1. AgBO4Zn2 (100) [I-42m, tetragonal], 4.7 Å thin film: DFT (r2SCAN) ionization potential 6.48 eV
2. Bi2STe2 [C2/m, monoclinic]: rev-vdW-DF2 a-axis lattice constant 7.406 angstrom, unit-cell parameter b 4.275 angstrom, length of lattice vector c 10.30 angstrom, density ρ 7.395 g cm⁻³, mean NN distance 3.030 angstrom, S–neighbour distance averaged over the 6 closest atoms 3.014 angstrom; vs observed: Bi2STe2 (tetradymite, R-3m): density = 7.3 g/cm³ (natural mineral)
3. Sc6TeO12 [R-3], (11-20) surface, 9.2 Å film: DFT (PBEsol) ionization potential 5.29 eV
4. MgPbS2 (100) [C2/m, monoclinic], 22.5 Å thin film: WC ionization potential 4.40 eV
5. ZrPbO4 [I41md], (100) surface, 10.4 Å film: MACE-MPA-0 (machine-learned potential) surface energy σ 0.71 J m⁻²
6. Au4PdSc (010) [C2/m, monoclinic], 12.9 Å thin film: v2-sregTM work function φ 4.82 eV
7. ordered In0.25Al0.75P0.625As0.375 [P3m1, trigonal], neutral phosphorus-site vacancy (site 1 of 5), 48-atom supercell, referenced to the pure elements: hybrid DFT (HSE06) (remark: doubtful: it includes the strain energy of another functional's geometry) defect formation enthalpy ΔHf 4.66 eV
8. CuRh3 [P-6m2, hexagonal], neutral rhodium-site vacancy (next to 3 Cu and 9 Rh), 36 atoms per supercell: DFT (r2SCAN) average outward breathing displacement of the defect's nearest neighbours -0.038 angstrom, maximum host-atom displacement 0.062 angstrom
9. Ti4AlSiN2 [P-6m2], neutral Al vacancy, 32-atom cell: hybrid DFT (HSE06) density of states N(E) averaged over approximately EF ± 0.4 eV 0.404 states/eV per atom
10. CMn4 [Pm-3m, cubic]: DFT (PBEsol) (remark: doubtful) cell volume per atom 10.3 Å³ per atom
11. Nb2O5 [Pmmn, orthorhombic]: r2SCAN+rVV10 hole conductivity effective mass (directional harmonic mean) 2.113 m_0
12. ordered ScTe0.5S0.5 [P63/mmc, hexagonal]: hybrid DFT (HSE06) density of states N(E) averaged over approximately EF ± 0.4 eV 0.303 states/eV per atom
13. AsInS3, arsenic-site titanium in a sheet, 1 out of 4: HSEsol (remark: doubtful) calculated largest gap near EF 1.510 eV
14. HfPd9Zn2 [P4/mmm, tetragonal], zinc-site magnesium, 1 out of 4: BEEF-vdW density of states N(E) averaged over approximately EF ± 0.4 eV 0.817 states/eV per atom
15. AlN3Sc4 [P63/mmc, hexagonal]: hybrid DFT (HSE06) ΔHf -1.68 eV/atom
16. LaY3AgAu [I4/mmm]: DFT (r2SCAN) ΔHf -0.42 eV/atom
17. BaAg [Pnma]: DFT (r2SCAN) density of states N(E) averaged over approximately EF ± 0.2 eV 0.680 states/eV per atom
18. K2TlBr3 [Immm]: SCAN calculated band gap 4.04 eV
19. BaMnO3 [R3m, rhombohedral], oxygen-site nitrogen (site 3 of 3), 1 out of 18: DFT (r2SCAN) (remark: doubtful) calculated largest gap near EF 1.187 eV, calculated electronic gap between occupied and empty levels 1.187 eV
20. Co3Sn4 (10-11) [R-3m, rhombohedral], 10.3 Å thin film: optPBE-vdW work function φ 4.47 eV
21. NiPtRu2 (11-20) [R3m, rhombohedral], 4.0 Å thin film: SOGGA calculated band gap 0.00 eV
22. Br6SeTl2 (101) [I4/m, tetragonal], 5.9 Å thin film: DFT (r2SCAN) CBM depth below vacuum 4.74 eV
23. ordered Ta0.25Nb0.75Cr2 [P-4m2, tetragonal]: DFT (PBEsol) ΔHf -0.06 eV/atom
24. Au3Bi2In2 (001) [C2/m, monoclinic], 5.7 Å thin film: HSE12s (remark: doubtful: it includes the strain energy of another functional's geometry) surface energy σ 0.23 J m⁻²